With DFT (r2SCAN), we obtain for a regular silicon-silicon bond near the interface of SiO2 on Si0.75Ge0.25(001) biaxially strained to match silicon (1.5 Å into the Si0.75Ge0.25 from interface 1, total charge 0, reaction: Si-Si + H2O → Si-OH + H-Si) (remark: one path at one site in one model; a route with other bond changes is lower; HSE06 and r2SCAN have different tops; not checked against measurements) an energy of the transition state with respect to the neutral site plus free H2O of 3.07 eV. With RPBE, we obtain for a regular Si-O bond near the interface of orthorhombic HfO2(100) on amorphous SiO2 (0.6 Å into the amorphous SiO2 from interface 1, total charge 0, reaction: among the atoms of Si-O + H2O, a step that breaks Hf-O, Hf-O and O-H and forms Hf-O and O-H) (remark: one path at one site in one model; a more direct path may be much lower; not checked against measurements) an energy of the transition state with respect to the neutral site plus free H2O of 1.56 eV. With DFT (r2SCAN), we obtain for a regular Si-O bond near the interface of HfO2/SiO2 on the Si(110) surface (1.0 Å into the amorphous SiO2 from interface 1, the upper (110) face of Si against SiO2, total charge 0, reaction: among the atoms of Si-O + H2O, a step that breaks O-H and forms O-H, O-Hf and Si-O) (remark: one path at one site in one model; a more direct path may be much lower; may include a change elsewhere in the stack; not checked against measurements) an energy of the transition state with respect to the neutral site plus free H2O of 0.90 eV. With HISS, we obtain for a normal Si-N bond in the near-interface region of Si3N4 on the polar faces of Al0.25Ga0.75N (1.1 Å into the amorphous Si3N4 from interface 2, the N face, (000-1), of Al0.25Ga0.75N against Si3N4, total charge 0, reaction: Si-N + H2O → Si-OH + H-N) (remark: one path at one site in one model; the bonds that change differ from those named; an end point may not be fully relaxed; may include a change elsewhere in the stack; more than one step, with one saddle converged; not checked against measurements) an energy of the transition state with respect to the neutral site plus free H2O of 1.86 eV.